Simulation summary

With r²SCAN, we obtain for ordered Ga0.5Al0.5Se [I4/mcm, no. 140] a formation energy from the elements of -0.7 eV per atom.
Calculations on Pd2Cd [C2/m] (on the lattice of Pd2In) with r²SCAN yield an incompressibility of 130 GPa.
Calculations on TlGaSeTe [R3m, no. 160] with rVV10 (remark: doubtful: the gap is so narrow that the bands may be crossed or inverted) yield a calculated E_g^dir of 0.233 eV.
Calculations on SnCu2SeS2 [C2/m] with r²SCAN (remark: doubtful: it relaxed to a cell whose proportions differ from the given one's by over 8%) yield a volume of 22 Å³/atom.
With r²SCAN+SOC, we obtain for YTiPd6 [Pmm2, no. 25] a density of states within about 0.2 eV of the Fermi energy of 0.379 states/eV per atom.
With HISS, we obtain for LuFeNO [P4/mmm, no. 123] (AFM ↑↑↓↓) (remark: doubtful: the cells may be in different spin or electronic states, so their differences needn't come from the stated change) a total energy with respect to the ferromagnetically initialised state of 180.1 meV per Fe atom.
With PBEsol, we obtain for NiGe [P2_13, no. 198] a calculated E_gap of 0.0 eV.
Calculations on low quartz (SiO2) with MACE-MPA-0 (machine-learned potential) yield a structural energy difference relative to the P6222 form of -3.31 meV per atom.